DFT results

Li_Ga in wurtzite GaN in P6_3mc (total spin moment of 3 μB in the +1 charge state and 2 μB in the 0 charge state) was studied in hybrid DFT (HSE06) (remark: the same atoms are lower as another defect; the spin is unsure), where its E(+/0) - E_VBM equals 0.07 eV and its E_CBM - E(+/0) equals 3.14 eV.
Cu_Hf in ordered Hf0.5Zr0.5O2 in Pc (total spin moment of 2 μB in the -1 charge state and 1 μB in the -2 charge state) was studied in DFT (r2SCAN) (remark: this method missed its lab check), where its E(−/2−) - E_VBM equals 1.25 eV and its E_CBM - E(−/2−) equals 3.22 eV.
Within hybrid DFT (HSE06), Cu_i in hexagonal GeO2 (remark: a lower state may be missing; a less sure level; less sure for a partly filled d or f shell; the host's gap may be too narrow; this method missed its lab check) is found to have an E(2+/+) - E_VBM of 2.11 eV and an E_CBM - E(2+/+) of 3.74 eV.
N_i in anatase (O2Ti) was studied in DD-RSH-CAM (remark: a lower state may be missing; this method missed its lab check), where its E(3+/2+) - E_VBM equals 2.98 eV and its E_CBM - E(3+/2+) equals 1.68 eV.
Nb_Zr in ordered PbZr0.5Ti0.5O3 in R3m was studied in r2SCAN with HSE06 band edges (remark: less sure for a partly filled d or f shell; a charge may not be stable; the host's gap is unsure; this method missed its lab check), where its E(+/0) - E_VBM equals 3.34 eV and its E_CBM - E(+/0) equals 0.54 eV.
a vanadium-substituted W site in free-standing monolayer 2H-WS2 was studied in dielectric-dependent range-separated hybrid r2SCAN (remark: such values missed their lab check), where its E(0/−) - E_VBM equals 1.05 eV, its E_CBM - E(0/−) equals 1.88 eV and its CTL (0/-1) w.r.t. vacuum equals -5.38 eV.
Within DD-RSH-CAM, Gd_C in cubic diamond (C) (remark: not converged with the cell's size; this method missed its lab check; 4f levels left out) is found to have an E(2+/+) - E_VBM of 0.49 eV, an E_CBM - E(2+/+) of 5.07 eV, an E(+/0) - E_VBM of 1.33 eV, an E_CBM - E(+/0) of 4.22 eV, an E(0/−) - E_VBM of 2.47 eV and an E_CBM - E(0/−) of 3.09 eV.
W_B in zinc-blende AsB was studied in hybrid DFT (HSE06) (remark: spin-orbit coupling matters here, and is left out; less sure for a partly filled d or f shell), where its E(+/0) - E_VBM equals 0.57 eV, its E_CBM - E(+/0) equals 1.26 eV, its E(0/−) - E_VBM equals 0.99 eV and its E_CBM - E(0/−) equals 0.84 eV.
Within hybrid DFT (HSE06), P_Ge in alpha-GeSe (remark: this method missed its lab check) is found to have an E(+/−) - E_VBM of 0.89 eV and an E_CBM - E(+/−) of 0.47 eV.
Within G0W0 from r2SCAN + r2SCAN relaxation energies, Cu_i in rutile F2Mg in P4_2/mnm (remark: a lower state may be missing; less sure for a partly filled d or f shell; a charge may not be stable; the host's gap may be too narrow; not converged with the cell's size; not checked against measurements) is found to have an E(+/0) - E_VBM of 10.01 eV and an E(0/−) - E_VBM of 9.79 eV.
Within hybrid DFT (HSE06), Nb on Mo's site in free-standing monolayer MoS2 (2H) under 2% biaxial tension (remark: such values missed their lab check) is found to have an E(+/0) - E_VBM of -0.25 eV, an E_CBM - E(+/0) of 2.00 eV, a CTL (+1/0) w.r.t. vacuum of -6.53 eV, an E(0/−) - E_VBM of 0.60 eV, an E_CBM - E(0/−) of 1.15 eV and a CTL (0/-1) w.r.t. vacuum of -5.67 eV.
Within HISS, N_O in monoclinic Ga2O3 (3-coordinate O site, mean O–Ga bond length 1.87 Å, spin-only moments 1 μB (charge +2) and 0 μB (charge +1), charge +2 in a higher-lying local minimum) (remark: this method missed its lab check) is found to have an E(2+/+) - E_VBM of 0.54 eV and an E_CBM - E(2+/+) of 4.85 eV.
Within hybrid DFT (HSE06), a vacancy of O in HfSiO4 in I41/amd (net spin 0 μB at charge +2 and 1 μB at charge +1) (remark: one charge is never the lowest (negative U)) is found to have an E(2+/+) - E_VBM of 3.65 eV and an E_CBM - E(2+/+) of 3.59 eV.
In_Si in alpha-N4Si3 (Wyckoff position 6c, coordinated by 4 N at an average distance of 1.74 Å) was studied in hybrid DFT (HSE06) (remark: the host's gap may be too narrow; not checked against measurements), where its E(+/−) - E_VBM equals 0.69 eV and its E_CBM - E(+/−) equals 5.44 eV.
Within G0W0 from r2SCAN + r2SCAN relaxation energies, Ti_Al in ordered Sc0.125Al0.875N in Cm (chemically ordered alloy, 2a site, 4 N neighbors, mean bond length 1.91 Å) (remark: less sure for a partly filled d or f shell; the host's gap may be too narrow; not converged with the cell's size; not checked against measurements) is found to have an E(+/0) - E_VBM of 3.90 eV.
Experiment gives AsGa (F-43m) a defect level above the valence band of 28 meV (for C, acceptor). Experiment gives AsGa (cubic, F-43m) a defect level above the valence band of 26 meV (for C, 298 K, acceptor). Within DD-RSH-CAM + a hydrogenic model with r2SCAN's band mass, C_As in ZB AsGa (remark: spin-orbit coupling matters here, and is left out; this method missed its lab check) is found to have an E(0/−) - E_VBM of 0.03 eV and an E_CBM - E(0/−) of 1.54 eV.
Within DD-r2SCAN, O on C's site next to a vacancy of Si in 4H-SiC in P63mc (in its lowest form at each charge) (remark: not checked against measurements) is found to have an E(0/−) - E_VBM of 2.16 eV, a dε(0/-1)/dP, referenced to the VBM of 5 meV/GPa and a linear pressure coefficient of E_CBM − ε(0/-1) of -2 meV/GPa.
Within hybrid DFT (HSE06), an adatom of Se on the S face on free-standing monolayer WSSe (Janus 2H) (remark: such values missed their lab check) is found to have an E(+/0) - E_VBM of -0.24 eV, an E_CBM - E(+/0) of 2.47 eV, a CTL (+1/0) w.r.t. vacuum of -6.05 eV, an E(0/−) - E_VBM of 2.54 eV, an E_CBM - E(0/−) of -0.30 eV and a CTL (0/-1) w.r.t. vacuum of -3.28 eV.
As_S defect in a free-standing 1T-HfS2 monolayer was studied in dielectric-dependent range-separated hybrid r2SCAN (remark: such values missed their lab check), where its E(2+/+) - E_VBM equals 0.93 eV, its E_CBM - E(2+/+) equals 2.13 eV, its CTL (+2/+1) w.r.t. vacuum equals -6.57 eV, its E(+/0) - E_VBM equals 1.15 eV, its E_CBM - E(+/0) equals 1.91 eV and its CTL (+1/0) w.r.t. vacuum equals -6.35 eV.
interstitial O in amorphous Ga-Zn-O with an Ga/Zn atomic ratio of 2/1 (at a site where it rests at charge 0 as a peroxide ion, with O bonded to Ga at 1.89 Å, Zn at 2.10 Å, and O bonded to Ga at 1.95 Å, Zn at 2.16 Å, Zn at 2.22 Å) was studied in hybrid DFT (HSE06) (remark: a learned potential made the glass; not checked against measurements, and a related check on crystals missed; one site in one model; includes a lasting rearrangement of the glass), where its E(0/2−) - E_VBM equals 1.60 eV.
Cl_N in hexagonal InN was studied in r2SCAN with HSE06 band edges + a hydrogenic model with r2SCAN's band mass (remark: an unsure finite-size correction; this method missed its lab check), where its E(2+/+) - E_VBM equals 0.66 eV, its E_CBM - E(2+/+) equals 0.02 eV, its E(+/0) - E_VBM equals 0.67 eV and its E_CBM - E(+/0) equals 0.01 eV.
Within DD-r2SCAN, the Li_Al–B_Al center in wurtzite AlN (lowest-energy configuration for each charge state) (remark: not checked against measurements) is found to have an E(0/−) - E_VBM of 1.68 eV, a dε(0/-1)/dP, referenced to the VBM of -1 meV/GPa and a linear pressure coefficient of E_CBM − ε(0/-1) of 45 meV/GPa.
Sb on In's site beside a vacancy of Se in free-standing monolayer InSe was studied in hybrid DFT (HSE06) (remark: such values missed their lab check), where its E(2+/+) - E_VBM equals 0.37 eV, its E_CBM - E(2+/+) equals 1.90 eV, its CTL (+2/+1) w.r.t. vacuum equals -6.07 eV, its E(+/0) - E_VBM equals 0.68 eV, its E_CBM - E(+/0) equals 1.59 eV and its CTL (+1/0) w.r.t. vacuum equals -5.75 eV.
Interstitial Cu in ZrO2 in P42/nmc was studied in G0W0 from r2SCAN + r2SCAN relaxation energies (remark: a lower state may be missing; less sure for a partly filled d or f shell; the host's gap may be too narrow; not converged with the cell's size; not checked against measurements), where its E(2+/+) - E_VBM equals 2.30 eV.